Q: What does r2SCAN meta-GGA give for a Ti substitutional on Si paired with N in an interstitial position (Ti_{Si}–N_{i}) in 4H-silicon carbide (P63mc, hexagonal) (4H, q = 0, Cs symmetry)?
A: The length of the defect's N-C bond is 1.343 Å and the net μ_spin is 1 μB.

Task: estimate the r2SCAN ΔSCF result for an O atom (neighbours Zn at 2.03 Å (which has 5 O), In at 2.05 Å (6 O), In at 2.14 Å (4 O); 3.57 Å from the defect) at an O vacancy with one H 3.0 Å away (charge -1; as H on metal; the missing O was bonded to 1 In, 1 Ga and 1 Zn; the metals nearest to the vacant site are Zn at 1.6 Å, In at 2.0 Å, Ga at 2.5 Å, Zn at 3.1 Å and Zn at 3.5 Å) in amorphous InGaZnO4 quenched at 270 K/ps (remark: not checked against measurements; a learned potential made the glass; it may ionize in a larger cell; metals trap two of the electrons, and in HSE06 such forms are almost never as stable as charge +1; includes a lasting rearrangement of the glass; without the cell's charged background, about 0.2 eV higher per unit of positive charge).
Answer: core-electron binding energy shift ΔCEBE of O 1s from the O mean in the defect-free film -1.50 eV

Q: What does r2SCAN on r2SCAN+rVV10 geometries give for a free-standing (211) slab of antipolar orthorhombic (Pbca) Hf0.5Zr0.5O2 with 5 cation layers (indexed with a = 10.0 Å, b = 5.2 Å, c = 5.1 Å, alternating Hf/Zr layers, coverage of 3 HF per 90 Å² surface cell on each side) (remark: not checked against measurements)?
A: The surface energy γ (mean of both faces, relative to the crystal and free HF at 0 K) is 0.2 J/m², the energy with respect to the bulk monoclinic (P21/c) phase and isolated HF at 0 K is 104.1 meV per cation, the bulk energy of the parent phase with respect to monoclinic P21/c bulk is 40.9 meV per cation and the ΔE per adsorbed HF with respect to the clean film (negative when adsorption is favored) is -2.032 eV.

Task: estimate the RPBE result for Ni3Sn4 (C2/m, monoclinic) (remark: not checked against measurements).
Answer: dimensionless electron–phonon coupling λ_el-ph 0.276, xx component of the transport electron-phonon coupling constant λ_tr (along a) 0.286, λ_tr,yy (along b) 0.284, zz element of the transport electron-phonon coupling tensor λ_tr 0.287 and logarithmically averaged phonon energy ħω_log 12.8 meV

Task: estimate the r2SCAN+rVV10 result for the band of the skeletal bend at N bonded to two C and two Cu (mixed with the symmetric Cu-N stretch of N bonded to two C and two Cu; rock of CH3 bonded to N; one mode per cell) at the reacting site after the step SiMe3(NMe2) → SiMe3* + NMe2* on pristine Cu(110) (cell area 1.1 nm²) (remark: not checked against measurements; the product may have lower forms).
Answer: IR band intensity per simulation cell (electric field along the surface normal) 0.5 km/mol

Q: What does PBEsol on r2SCAN geometries give for Cd_{i} migration in tungsten mononitride (Pm-3m, cubic) (remark: not checked against measurements)?
A: The migration energy for three-dimensional diffusion is 4.91 eV, the formation energy of the highest transition state for Cd migration, referenced to bulk Cd is 9.32 eV, the relative energy of the true interstitial configuration, referenced to the most stable configuration with the atom on a host site is 0.44 eV and the interstitial migration energy E_m along a path that never takes a substitutional site is 4.47 eV.

Q: What does LAK on r2SCAN geometries give for an O atom (bonded to 2 In and 2 Zn at 2.02 to 2.26 Å) in In-Ga-Zn oxide (amorphous, 10:1:1 metal atomic ratio) (melt-quench model no. 6, without defects) (remark: such values missed their lab check; a learned potential made the glass; the sign means little, as η is near 1)?
A: The C_Q(¹⁷O) is -1.91 MHz.

Q: What does r2SCAN meta-GGA give for the perfect screw dislocation in gallium arsenide (F-43m, cubic) (Burgers vector 1/2⟨110⟩, line along ⟨110⟩, core structure: glide set, reconstructed with a double period, dipole array with cores 20 Å apart) (remark: this method missed its lab check; the lowest core is split in two, so its energy depends on the cell)?
A: The excess core energy per unit length over the most stable r2SCAN core structure is 0.035 eV/Å.

Task: estimate the r2SCAN meta-GGA result for an In atom (with a share of the trapped electrons; neighbours O at 2.15, 2.15, 2.23 and 2.34 Å; nearest metal Zn at 2.70 Å; 2.08 Å from the defect) at an O vacancy (charge 0; the missing O was bonded to 2 In and 1 Zn; nearest metals Zn at 1.2 Å, In at 1.9 Å, In at 2.1 Å, Zn at 3.2 Å and Zn at 3.4 Å) in amorphous In-Zn-O with In:Zn = 1:3 (remark: such values missed their lab check, which had only other elements; a learned potential made the glass).
Answer: quadrupole coupling constant C_Q of ¹¹⁵In -213 MHz and asymmetry parameter of the nuclear quadrupole interaction 0.28

Task: estimate the r2SCAN on r2SCAN+rVV10 geometries result for a C atom (bonded to 3 H and Ga; one of 3 alike) of intact adsorbed GaMe3 on Si(100)-2×1 surface saturated with H–Si–Si–NH2 dimers, all oriented the same way within a row (adsorbed at an areal density of 0.85/nm²).
Answer: net Bader charge of the carbon atom in the ground state -0.41 e, Bader atomic charge q(C) in the core-hole final state, hole charge counted -1.20 e, extra electrons in the adsorbate's Bader volumes with the core hole relative to the ground state (overestimate of charge transfer) 0.09 and range of initial-state C 1s core-level shifts among like atoms (max − min) 0.25 eV

Task: estimate the RPBE//rev-vdW-DF2 result for WF6 adsorbed on Si-terminated tetragonal WSi2(112) precovered with 4.8 I per nm² (1.24 nm² cell) (remark: the same calculation in rev-vdW-DF2 missed its lab check on clean surfaces; it binds differently on the clean surface).
Answer: change in E_ads with respect to the pristine surface (positive = less strongly bound) 0.40 eV

Q: What does HSE06 hybrid DFT give for an oxygen vacancy with 2 nearby Hf replaced by 2 Al, near the interface of monoclinic HfO2(001) with amorphous SiO2 (within monoclinic HfO2, 0.2 Å away from interface no. 1) (remark: one site in one model; its depth differs with its charge)?
A: The net spin polarization N↑ − N↓ in charge state +2 is 0.00 μB.